DFT results

When Zr-site co-substituted BaZrO3 perovskite (1 Y + 1 Ta, 8-f.u. cell) (zero-stress geometry in P4/m, lowest-energy atomic arrangement found, axes chosen so that a_pc ≤ b_pc ≤ c_pc) is calculated with PBEsol (remark: the same calculation in PBEsol on the r2SCAN+rVV10 structure missed its lab check), the clamped-ion permittivity ε_∞,a is 4.88, the electronic dielectric constant ε_∞ along b is 4.88 and the ε^∞_cc is 4.94.
When rutile TiO2 with 1 Y for Ti and 1 interstitial Li in 16 formula units (lowest arrangement found, stress-free, space group P1, the ideal rutile cell's axes a ≤ b) is calculated with PBEsol (remark: the same calculation in PBEsol on the r2SCAN+rVV10 structure missed its lab check; the rutile cell can't hold a distortion that may lower it), the clamped-ion permittivity ε_∞,a is 6.60, the electronic dielectric constant ε_∞ along b is 6.63 and the ε^∞_cc is 7.93.
When Ba4Zr3O10 (Ruddlesden-Popper) (biaxially strained (001) film (-2%), Cmce phase, ideal Ruddlesden-Popper axes with a ≤ b) is calculated with PBEsol (remark: the same calculation in PBEsol on the r2SCAN+rVV10 structure missed its lab check; the Ruddlesden-Popper cell can't hold tilts that may lower it), the clamped-ion permittivity ε_∞,a is 4.76, the electronic dielectric constant ε_∞ along b is 4.76 and the ε^∞_cc is 4.80.
When the anatase polymorph of TiO2 doped substitutionally with 1 B (for Ti) and interstitially with 1 H per 16 formula units (space group P1, fully optimized lattice, most stable atomic arrangement found, axes referred to ideal anatase with a ≤ b) is calculated with PBEsol (remark: the same calculation in PBEsol on the r2SCAN+rVV10 structure missed its lab check), the clamped-ion permittivity ε_∞,a is 6.59, the electronic dielectric constant ε_∞ along b is 6.44 and the ε^∞_cc is 5.95.
When perovskite GdScO3 ((110) film at -2% biaxial strain, space group Pnma, pseudocubic axes a ≤ b) is calculated with LDA (remark: the same calculation in PBEsol on the r2SCAN+rVV10 structure missed its lab check), the clamped-ion permittivity ε_∞,a is 4.97, the electronic dielectric constant ε_∞ along b is 4.97 and the ε^∞_cc is 4.68.
We ran PBEsol on Sr-site co-substituted SrZrO3 perovskite (1 Bi + 1 Na, 8-f.u. cell) (lowest-energy configuration found, zero stress, space group P1, pseudocubic axes with a ≤ b ≤ c) (remark: the same calculation in PBEsol on the r2SCAN+rVV10 structure missed its lab check; functionals give different space groups) and found that its clamped-ion permittivity ε_∞,a is 4.89, its electronic dielectric constant ε_∞ along b is 4.84 and its ε^∞_cc is 4.82.
We ran PBEsol on perovskite BaTiO3 with 2 Ba replaced by Nd and 2 Ti by Al in a supercell of 8 formula units (one fully relaxed SQS supercell, Cm symmetry, a_pc ≤ b_pc ≤ c_pc) (remark: the same calculation in PBEsol on the r2SCAN+rVV10 structure missed its lab check) and found that its clamped-ion permittivity ε_∞,a is 5.97, its electronic dielectric constant ε_∞ along b is 5.81 and its ε^∞_cc is 5.81.
We ran PBEsol on r²SCAN+rVV10 geometries on a (100) superlattice of anatase TiO2 and SnO2 (3 and 1 cation planes in turn, stress-free, space group Pmma, the ideal anatase cell's axes) (remark: this method missed its lab check) and found that its clamped-ion permittivity ε_∞,a is 6.07, its electronic dielectric constant ε_∞ along b is 5.80 and its ε^∞_cc is 5.61.
We ran PBEsol on r²SCAN+rVV10 geometries on CaO in the rock-salt structure with Ba occupying 4 of the 16 Ca sites in the cell (one SQS supercell relaxed to zero stress, P1 symmetry, pseudocubic a ≤ b ≤ c) (remark: this method missed its lab check) and found that its clamped-ion permittivity ε_∞,a is 4.13, its electronic dielectric constant ε_∞ along b is 4.04 and its ε^∞_cc is 4.04.
When perovskite-type BaZrO3 in which 1 Ba are replaced by La and 1 Ba by K, per 8 formula units (zero-stress geometry in P-4m2, lowest-energy atomic arrangement found, axes chosen so that a_pc ≤ b_pc ≤ c_pc) is calculated with PBEsol (remark: the same calculation in PBEsol on the r2SCAN+rVV10 structure missed its lab check), the clamped-ion permittivity ε_∞,a is 4.91, the electronic dielectric constant ε_∞ along b is 4.91 and the ε^∞_cc is 4.98.
We ran PBEsol on CaO in the rock-salt structure with Sr occupying 8 of the 16 Ca sites in the cell (one SQS supercell relaxed to zero stress, P1 symmetry, pseudocubic a ≤ b ≤ c) (remark: the same calculation in PBEsol on the r2SCAN+rVV10 structure missed its lab check) and found that its clamped-ion permittivity ε_∞,a is 3.88, its electronic dielectric constant ε_∞ along b is 3.88 and its ε^∞_cc is 3.88.
We ran PBEsol on the 8-formula-unit perovskite SrHfO3 cell containing 2 Gd in place of Sr and 1 vacant Sr site (lowest in energy of the configurations tested, no applied stress, space group Pm, referred to pseudocubic axes a ≤ b ≤ c) (remark: the same calculation in PBEsol on the r2SCAN+rVV10 structure missed its lab check) and found that its clamped-ion permittivity ε_∞,a is 4.41, its electronic dielectric constant ε_∞ along b is 4.43 and its ε^∞_cc is 4.51.
When Ga-substituted perovskite BaTiO3 (1 Ga_Ti + 1 H_i per 8 f.u.) (lowest-energy configuration found, zero stress, space group P1, pseudocubic axes with a ≤ b ≤ c) is calculated with PBEsol on r²SCAN+rVV10 geometries (remark: this method missed its lab check), the clamped-ion permittivity ε_∞,a is 5.92, the electronic dielectric constant ε_∞ along b is 5.66 and the ε^∞_cc is 5.52.
We ran PBEsol on r²SCAN+rVV10 geometries on rutile TiO2 with 2 In for Ti and 1 O vacancy in 24 formula units (lowest arrangement found, stress-free, space group P1, the ideal rutile cell's axes a ≤ b) (remark: this method missed its lab check; the rutile cell can't hold a distortion that may lower it) and found that its clamped-ion permittivity ε_∞,a is 6.64, its electronic dielectric constant ε_∞ along b is 6.60 and its ε^∞_cc is 7.82.
When perovskite BaTiO3 with 3 Nd for Ba and 3 Al for Ti in 8 formula units (one quasi-random cell, stress-free, space group P1, pseudocubic axes a ≤ b ≤ c) is calculated with PBEsol (remark: the same calculation in PBEsol on the r2SCAN+rVV10 structure missed its lab check), the clamped-ion permittivity ε_∞,a is 5.65, the electronic dielectric constant ε_∞ along b is 5.75 and the ε^∞_cc is 5.73.
When rock-salt MgO with 2 Al for Mg and 2 Li for Mg in 16 formula units (lowest arrangement found, stress-free, space group P4/mmm, pseudocubic axes a ≤ b ≤ c) is calculated with LDA (remark: the same calculation in PBEsol on the r2SCAN+rVV10 structure missed its lab check), the clamped-ion permittivity ε_∞,a is 3.10, the electronic dielectric constant ε_∞ along b is 3.10 and the ε^∞_cc is 3.10.
When Ca-site co-substituted CaTiO3 perovskite (1 La + 1 Li, 8-f.u. cell) (lowest in energy of the configurations tested, no applied stress, space group Pm, referred to pseudocubic axes a ≤ b ≤ c) is calculated with LDA (remark: the same calculation in PBEsol on the r2SCAN+rVV10 structure missed its lab check), the clamped-ion permittivity ε_∞,a is 6.24, the electronic dielectric constant ε_∞ along b is 6.26 and the ε^∞_cc is 6.06.
When a (110) superlattice of perovskite BaTiO3 and CaTiO3 (1 and 1 cation planes in turn, stress-free, space group Amm2, pseudocubic axes a ≤ b) is calculated with LDA (remark: the same calculation in PBEsol on the r2SCAN+rVV10 structure missed its lab check; functionals give different forms of the perovskite cell), the clamped-ion permittivity ε_∞,a is 5.96, the electronic dielectric constant ε_∞ along b is 5.21 and the ε^∞_cc is 5.94.